Calculated properties

With r2SCAN+rVV10, we obtain for zinc-doped Hf0.5Zr0.5O2 in the polar Pca2_1 phase, Zn on 3.12% of cation sites with compensating V_O on 1.56% of O sites ((001) thin film, in-plane biaxial strain +2%, one Zr16Hf15ZnO63 quasirandom supercell, homogeneous ferroelectric switching with the path passing through the tetragonal polymorph) (remark: the tetragonal structure is no minimum here, so the path may pass by others) a mean anion displacement relative to the cations of 0.491 angstrom and an effective charge of an anion over its travel of -1.87 e.
Calculations on wurtzite AlN co-doped with Be (8.33% of cation sites) and Si (8.33% of cation sites) (zero stress, one Al40Be4Si4N48 SQS supercell, coherent switching path through the planar layered-hexagonal structure) with r2SCAN+rVV10 yield a mean anion displacement relative to the cations of 1.161 angstrom and an effective charge of an anion over its travel of -2.98 e.
With r2SCAN+rVV10, we obtain for Al,Mo-codoped polar orthorhombic Hf0.5Zr0.5O2 (Pca2₁) with 12.5% Al and 6.25% Mo on the cation sites (stress-free, single Hf13Zr13Al4Mo2O64 special quasirandom structure, collective polarization reversal through the Pbcm intermediate with oxygen crossing the cation planes) a mean anion displacement relative to the cations of 0.841 angstrom and an effective charge of an anion over its travel of -2.03 e.
With r2SCAN+rVV10, we obtain for wurtzite GaN co-doped with Mg (8.33% of cation sites) and Ge (8.33% of cation sites) (zero stress, one Ga40Mg4Ge4N48 SQS supercell, coherent switching path through the planar layered-hexagonal structure) a mean anion displacement relative to the cations of 1.272 angstrom and an effective charge of an anion over its travel of -2.98 e.
Calculations on magnesium-doped Hf0.5Zr0.5O2 in the polar Pca2_1 phase, Mg on 6.25% of cation sites with compensating V_O on 3.12% of O sites ((001) epitaxial film, biaxial strain of -2%, alloy modelled by one Hf15Zr15Mg2O62 SQS, spatially uniform switching by oxygen transit through the metal planes, via Pbcm) with r2SCAN+rVV10 yield a mean anion displacement relative to the cations of 0.751 angstrom and an effective charge of an anion over its travel of -1.95 e.
With r2SCAN+rVV10, we obtain for Pca21 Al:ZrO2 (6.25% Al on the cation sublattice, 1.56% compensating V_O on the O sublattice, dopants filling adjacent (001) cation planes in sequence) (homogeneous switching, Pca2_1 → Pbcm → Pca2_1 with O crossing the cation planes, stress-free Zr30Al2O63 cell) a mean anion displacement relative to the cations of 0.747 angstrom and an effective charge of an anion over its travel of -2.00 e.